Simulation summary

[r²SCAN] amorphous Ga-Zn oxide (Ga:Zn = 1:5), Ga atom (neighbours O at 1.81, 1.83 and 1.91 Å; H at 1.59 Å; nearest metal Zn at 2.87 Å; 1.59 Å from the defect) at an O vacancy holding one H (charge +1; as H on metal; the missing O was bonded to 2 Ga and 1 Zn; nearest metals Ga at 1.7 Å, Zn at 1.8 Å, Ga at 3.0 Å, Zn at 3.5 Å and Zn at 3.5 Å) (remark: not checked against measurements; a learned potential made the glass; includes a lasting rearrangement of the glass; without the cell's charged background, about 0.2 eV higher per unit of positive charge; with the core hole its sign may differ): initial-state Ga 1s core-level binding energy shift relative to the Ga average in the defect-free film = 0.28 eV, initial-state ΔBE(Ga 1s) vs. the same atom without the defect = 0.28 eV
[r²SCAN] amorphous 4:2:3 indium-gallium-zinc oxide, Ga atom (bonded to 5 O; to 4 O without the defect; 3.50 Å from the defect) at an O vacancy (charge +2; the missing O was bonded to 4 In; nearest metals In at 2.3 Å, In at 2.3 Å, In at 2.6 Å, In at 2.6 Å and In at 3.3 Å) (remark: not checked against measurements; a learned potential made the glass; without the cell's charged background, about 0.2 eV higher per unit of positive charge; with the core hole its sign may differ): initial-state Ga 1s core-level binding energy shift relative to the Ga average in the defect-free film = 0.20 eV, initial-state ΔBE(Ga 1s) vs. the same atom without the defect = 0.15 eV
[r²SCAN] amorphous InGaZnO4 (cooled at 3 K/ps), Ga atom (bonded to 5 O; 3.63 Å from the defect) at interstitial H (charge +1; as a hydroxyl; nearest metals Ga at 2.3 Å, In at 2.5 Å, In at 2.8 Å, In at 3.1 Å and Zn at 3.2 Å) (remark: not checked against measurements; a learned potential made the glass; without the cell's charged background, about 0.2 eV higher per unit of positive charge; with the core hole its sign may differ): initial-state Ga 1s core-level binding energy shift relative to the Ga average in the defect-free film = 0.03 eV, initial-state ΔBE(Ga 1s) vs. the same atom without the defect = 0.14 eV
[r²SCAN] non-crystalline Ga-Zn oxide of metal composition Ga:Zn = 1:1, Ga atom (bonded to 5 O; 3.85 Å from the defect) at an O vacancy holding two H (charge +2; as one H on metal and a hydroxyl; the missing O was bonded to 2 Ga and 2 Zn; nearest metals Ga at 1.8 Å, Zn at 2.6 Å, Zn at 2.9 Å, Ga at 3.0 Å and Zn at 3.1 Å) (remark: not checked against measurements; a learned potential made the glass; without the cell's charged background, about 0.2 eV higher per unit of positive charge; with the core hole its sign may differ): initial-state Ga 1s core-level binding energy shift relative to the Ga average in the defect-free film = -0.20 eV, initial-state ΔBE(Ga 1s) vs. the same atom without the defect = 0.04 eV
[r²SCAN] amorphous In-Ga-Zn oxide (In:Ga:Zn = 1:3:2), Ga atom (bonded to 4 O; 3.29 Å from the defect) at an O vacancy holding two H (charge 0; as two H on metals; the missing O was bonded to 1 In, 1 Ga and 2 Zn; nearest metals Zn at 1.7 Å, Ga at 1.9 Å, Zn at 2.3 Å, In at 2.4 Å and Zn at 3.5 Å) (remark: not checked against measurements; a learned potential made the glass; with the core hole its sign may differ): initial-state Ga 1s core-level binding energy shift relative to the Ga average in the defect-free film = 0.34 eV, initial-state ΔBE(Ga 1s) vs. the same atom without the defect = -0.02 eV
[r²SCAN] amorphous In-Ga-Zn oxide (In:Ga:Zn = 3:2:1), Ga atom (bonded to 5 O; 3.53 Å from the defect) at an O vacancy holding one H (charge +1; as H on metal; the missing O was bonded to 2 In and 2 Ga; nearest metals In at 2.0 Å, Ga at 2.3 Å, In at 2.3 Å, Ga at 2.4 Å and In at 2.9 Å) (remark: not checked against measurements; a learned potential made the glass; without the cell's charged background, about 0.2 eV higher per unit of positive charge; with the core hole its sign may differ): initial-state Ga 1s core-level binding energy shift relative to the Ga average in the defect-free film = -0.15 eV, initial-state ΔBE(Ga 1s) vs. the same atom without the defect = 0.02 eV
[r²SCAN] amorphous Ga2O3, Ga atom (bonded to 6 O; 3.98 Å from the defect) at interstitial H (charge -1; as H on metal; nearest metals Ga at 1.6 Å, Ga at 1.7 Å, Ga at 2.5 Å, Ga at 2.6 Å and Ga at 3.2 Å) (remark: not checked against measurements; a learned potential made the glass; usually not the lowest form at this charge; without the cell's charged background, about 0.2 eV higher per unit of positive charge; with the core hole its sign may differ): initial-state Ga 1s core-level binding energy shift relative to the Ga average in the defect-free film = 0.04 eV, initial-state ΔBE(Ga 1s) vs. the same atom without the defect = -0.27 eV
[r²SCAN] non-crystalline In-Ga oxide of metal composition In:Ga = 1:1, Ga atom (neighbours O at 1.82, 1.83, 1.84 and 1.92 Å; nearest metal In at 2.77 Å), pristine, quenched model 3 (remark: not checked against measurements; a learned potential made the glass): initial-state Ga 1s core-level binding energy shift relative to the Ga average in the defect-free film = 0.11 eV
[r²SCAN] non-crystalline Ga-Zn oxide of metal composition Ga:Zn = 1:2, Ga atom (bonded to 4 O; 3.95 Å from the defect) at interstitial H (charge +1; as a hydroxyl; nearest metals Ga at 2.4 Å, Zn at 2.5 Å, Zn at 2.5 Å, Zn at 2.6 Å and Zn at 2.8 Å) (remark: not checked against measurements; a learned potential made the glass; includes a lasting rearrangement of the glass; without the cell's charged background, about 0.2 eV higher per unit of positive charge; with the core hole its sign may differ): initial-state Ga 1s core-level binding energy shift relative to the Ga average in the defect-free film = 0.19 eV, initial-state ΔBE(Ga 1s) vs. the same atom without the defect = -0.01 eV
[r²SCAN] amorphous In-Ga-Zn oxide (In:Ga:Zn = 1:2:1), Ga atom (bonded to 5 O; 3.88 Å from the defect) at interstitial H (charge -1; as a hydroxyl; nearest metals Ga at 2.5 Å, Ga at 2.6 Å, Ga at 2.6 Å, In at 2.7 Å and Ga at 3.4 Å) (remark: not checked against measurements; a learned potential made the glass; metals trap two of the electrons, and in HSE06 such forms are almost never as stable as charge +1; includes a lasting rearrangement of the glass; without the cell's charged background, about 0.2 eV higher per unit of positive charge; with the core hole its sign may differ): initial-state Ga 1s core-level binding energy shift relative to the Ga average in the defect-free film = -0.34 eV, initial-state ΔBE(Ga 1s) vs. the same atom without the defect = -0.08 eV
[r²SCAN] amorphous 2:3:1 indium-gallium-zinc oxide, Ga atom (neighbours O at 1.84, 1.86, 1.89 and 1.95 Å; nearest metal Zn at 2.83 Å), pristine, quenched model 2 (remark: not checked against measurements; a learned potential made the glass): initial-state Ga 1s core-level binding energy shift relative to the Ga average in the defect-free film = 0.46 eV
[r²SCAN] amorphous 1:1:4 indium-gallium-zinc oxide, Ga atom (neighbours O at 1.83, 1.86, 1.87 and 1.88 Å; nearest metal In at 2.96 Å), pristine, quenched model 4 (remark: not checked against measurements; a learned potential made the glass): initial-state Ga 1s core-level binding energy shift relative to the Ga average in the defect-free film = -0.23 eV
[r²SCAN] non-crystalline Ga-Zn oxide of metal composition Ga:Zn = 2:1, Ga atom (bonded to 4 O; 3.65 Å from the defect) at an O vacancy holding one H (charge +1; as H on metal; the missing O was bonded to 2 Ga and 2 Zn; nearest metals Ga at 1.8 Å, Zn at 2.1 Å, Ga at 2.4 Å, Zn at 2.6 Å and Ga at 3.4 Å) (remark: not checked against measurements; a learned potential made the glass; without the cell's charged background, about 0.2 eV higher per unit of positive charge; with the core hole its sign may differ): initial-state Ga 1s core-level binding energy shift relative to the Ga average in the defect-free film = 0.16 eV, initial-state ΔBE(Ga 1s) vs. the same atom without the defect = 0.03 eV
[r²SCAN] amorphous 2:1:2 indium-gallium-zinc oxide, Ga atom (bonded to 4 O; 2.73 Å from the defect) at interstitial H (charge +1; as a hydroxyl; nearest metals In at 2.5 Å, Ga at 2.7 Å, In at 2.7 Å, In at 2.9 Å and Ga at 2.9 Å) (remark: not checked against measurements; a learned potential made the glass; without the cell's charged background, about 0.2 eV higher per unit of positive charge; with the core hole its sign may differ): initial-state Ga 1s core-level binding energy shift relative to the Ga average in the defect-free film = -0.29 eV, initial-state ΔBE(Ga 1s) vs. the same atom without the defect = -0.04 eV
[r²SCAN] non-crystalline Ga-Zn oxide of metal composition Ga:Zn = 5:1, Ga atom (bonded to 5 O; 1.96 Å from the defect) at an O vacancy (charge +2; the missing O was bonded to 2 Ga and 1 Zn; nearest metals Ga at 2.0 Å, Zn at 2.4 Å, Ga at 2.9 Å, Ga at 3.0 Å and Ga at 3.1 Å) (remark: not checked against measurements; a learned potential made the glass; includes a lasting rearrangement of the glass; without the cell's charged background, about 0.2 eV higher per unit of positive charge; with the core hole its sign may differ): initial-state Ga 1s core-level binding energy shift relative to the Ga average in the defect-free film = 0.41 eV, initial-state ΔBE(Ga 1s) vs. the same atom without the defect = 0.40 eV
[r²SCAN] non-crystalline In-Ga oxide of metal composition In:Ga = 1:5, Ga atom (neighbours O at 1.80, 1.83, 1.93 and 1.96 Å; nearest metal Ga at 2.91 Å; 2.04 Å from the defect) at an O vacancy (charge +2; the missing O was bonded to 3 Ga; nearest metals Ga at 2.0 Å, Ga at 2.2 Å, Ga at 2.3 Å, Ga at 3.2 Å and Ga at 3.9 Å) (remark: not checked against measurements; a learned potential made the glass; without the cell's charged background, about 0.2 eV higher per unit of positive charge; with the core hole its sign may differ): initial-state Ga 1s core-level binding energy shift relative to the Ga average in the defect-free film = 0.63 eV, initial-state ΔBE(Ga 1s) vs. the same atom without the defect = 1.00 eV
[r²SCAN] amorphous 1:1:2 indium-gallium-zinc oxide, Ga atom (bonded to 4 O; 3.45 Å from the defect) at interstitial H (charge -1; as a hydroxyl; nearest metals Zn at 2.5 Å, Zn at 2.6 Å, Ga at 2.9 Å, In at 3.4 Å and Ga at 3.5 Å) (remark: not checked against measurements; a learned potential made the glass; metals trap two of the electrons, and in HSE06 such forms are almost never as stable as charge +1; without the cell's charged background, about 0.2 eV higher per unit of positive charge; with the core hole its sign may differ): initial-state Ga 1s core-level binding energy shift relative to the Ga average in the defect-free film = -0.26 eV, initial-state ΔBE(Ga 1s) vs. the same atom without the defect = 0.10 eV
[r²SCAN] amorphous 4:1:1 indium-gallium-zinc oxide, Ga atom (bonded to 5 O; 3.16 Å from the defect) at interstitial H (charge -1; as H on metal; nearest metals Zn at 1.6 Å, In at 1.8 Å, In at 3.0 Å, Ga at 3.2 Å and In at 3.2 Å) (remark: not checked against measurements; a learned potential made the glass; usually not the lowest form at this charge; without the cell's charged background, about 0.2 eV higher per unit of positive charge; with the core hole its sign may differ): initial-state Ga 1s core-level binding energy shift relative to the Ga average in the defect-free film = 0.17 eV, initial-state ΔBE(Ga 1s) vs. the same atom without the defect = -0.02 eV
[r²SCAN] non-crystalline In-Ga oxide of metal composition In:Ga = 3:1, Ga atom (bonded to 4 O; 2.08 Å from the defect) at an O vacancy (charge +2; the missing O was bonded to 1 In and 2 Ga; nearest metals Ga at 2.0 Å, Ga at 2.1 Å, In at 2.2 Å, Ga at 3.2 Å and In at 3.2 Å) (remark: not checked against measurements; a learned potential made the glass; without the cell's charged background, about 0.2 eV higher per unit of positive charge; with the core hole its sign may differ): initial-state Ga 1s core-level binding energy shift relative to the Ga average in the defect-free film = 0.12 eV, initial-state ΔBE(Ga 1s) vs. the same atom without the defect = 0.11 eV
[r²SCAN] amorphous 2:1:1 indium-gallium-zinc oxide, Ga atom (bonded to 4 O; 3.02 Å from the defect) at an O vacancy holding one H (charge -1; as H on metal; the missing O was bonded to 1 In, 1 Ga and 1 Zn; nearest metals Zn at 1.9 Å, In at 2.2 Å, Ga at 2.4 Å, Ga at 3.0 Å and Ga at 3.4 Å) (remark: not checked against measurements; a learned potential made the glass; metals trap two of the electrons, and in HSE06 such forms are almost never as stable as charge +1; includes a lasting rearrangement of the glass; without the cell's charged background, about 0.2 eV higher per unit of positive charge; with the core hole its sign may differ): initial-state Ga 1s core-level binding energy shift relative to the Ga average in the defect-free film = -0.03 eV, initial-state ΔBE(Ga 1s) vs. the same atom without the defect = -0.45 eV
[r²SCAN] amorphous 2:2:1 indium-gallium-zinc oxide, Ga atom (bonded to 5 O; 3.49 Å from the defect) at interstitial H (charge -1; as a hydroxyl; nearest metals In at 2.5 Å, Zn at 2.5 Å, In at 2.9 Å, Zn at 3.0 Å and In at 3.2 Å) (remark: not checked against measurements; a learned potential made the glass; metals trap two of the electrons, and in HSE06 such forms are almost never as stable as charge +1; includes a lasting rearrangement of the glass; without the cell's charged background, about 0.2 eV higher per unit of positive charge; with the core hole its sign may differ): initial-state Ga 1s core-level binding energy shift relative to the Ga average in the defect-free film = -0.46 eV, initial-state ΔBE(Ga 1s) vs. the same atom without the defect = -0.27 eV
[r²SCAN] amorphous In-Ga-Zn oxide (In:Ga:Zn = 1:3:6), Ga atom (neighbours O at 1.89, 1.90, 1.94 and 2.08 Å; H at 1.64 Å; nearest metal Zn at 2.76 Å; 1.64 Å from the defect) at interstitial H (charge -1; as H on metal; nearest metals Ga at 1.6 Å, Zn at 1.9 Å, Ga at 2.5 Å, Zn at 3.2 Å and Zn at 3.5 Å) (remark: not checked against measurements; a learned potential made the glass; usually not the lowest form at this charge; without the cell's charged background, about 0.2 eV higher per unit of positive charge; with the core hole its sign may differ): initial-state Ga 1s core-level binding energy shift relative to the Ga average in the defect-free film = -0.29 eV, initial-state ΔBE(Ga 1s) vs. the same atom without the defect = -0.57 eV
[r²SCAN] amorphous In-Ga-Zn oxide (In:Ga:Zn = 1:4:1), Ga atom (bonded to 5 O; to 4 O without the defect; 3.98 Å from the defect) at interstitial H (charge -1; as H on metal; nearest metals Ga at 1.6 Å, Ga at 2.5 Å, In at 2.7 Å, Ga at 2.9 Å and Ga at 3.4 Å) (remark: not checked against measurements; a learned potential made the glass; usually not the lowest form at this charge; without the cell's charged background, about 0.2 eV higher per unit of positive charge; with the core hole its sign may differ): initial-state Ga 1s core-level binding energy shift relative to the Ga average in the defect-free film = -0.59 eV, initial-state ΔBE(Ga 1s) vs. the same atom without the defect = -0.20 eV